Computed values

DFT (PBE) predicts that Rb5Cl4I (space group P4/mmm) has a mass density of 2.905 g/cm^3, an avg. NN distance r_NN of 3.398 Å, a unit cell dimension a of 9.713 Å, a unit-cell edge length c of 4.218 Å and a d_avg (Rb site to first-shell neighbours) of 3.507 Å.

PET-OMAD-S (machine-learned potential) gives Sn2SiGe3 (space group P3m1) (-0.75% biaxial strain in the (0001) plane) a volume per atom of 25.7 Å³/atom.

MACE-MPA-0 (machine-learned potential) predicts that TaSiC2 (space group P3m1) (+3% biaxial strain in the (0001) plane) has a strain energy of 12.47 meV per atom and a mean in-plane stress (negative in compression) of 5.176 GPa.

DFT (PBEsol) predicts that the Ca-Al-Mn-Bi compound CaAlMn2Bi4 (space group Pmm2) (on the lattice of CaMgMn2Bi4) (remark: doubtful) has a D(E) averaged from about 0.2 eV below to about 0.2 eV above E_F of 0.619 states/eV per atom.

DFT (PBE) gives ordered Cd0.5Zn0.5Ga2O4 (space group C2/m) a lowest ω_opt(Γ) (< 0 if imaginary) of 69.95 1/cm.

DFT (PBE) predicts that hafnium tantalum carbide (HfTa2C3) (space group C2/m) (-3% uniaxial strain along [010]) has a unit cell dimension a of 5.573 Å, a b lattice parameter of 9.311 Å, a unit-cell edge length c of 5.582 Å, a mass density of 13.98 g/cm^3, an avg. NN distance r_NN of 2.231 Å and a minimum distance from Hf to its nearest neighbors of 2.262 Å.

DFT (PBEsol) gives CdHgSe2 (space group P-4m2) a volume per atom of 29.1 Å³/atom.

PET-OMat-S (machine-learned potential) gives delafossite silver aluminate (space group R-3m) a compression modulus of 151 GPa.

DFT-LDA gives TaNb3P4 (space group C2) (-0.5% uniaxial strain along [100]) a theoretical VBM–CBM gap of 0.00 eV.

r2SCAN meta-GGA predicts that magnesium zinc mercury telluride (MgZnHgTe3) (space group Imm2) (-1% biaxial strain in the (001) plane) has an electron effective mass m* of 0.10 mₑ.

DFT (PBEsol) predicts that titanium tantalum carbide (Ti3Ta5C4) (space group P3m1) (-0.5% uniaxial strain along [0001]) has a strain energy of 0.452 meV per atom and a uniaxial stress (tension positive) of -1.818 GPa.

DFT (PBE) gives δ-titanium hydride (at 3 GPa) (remark: without LO-TO splitting) an ω_max(Γ) of 1313 1/cm.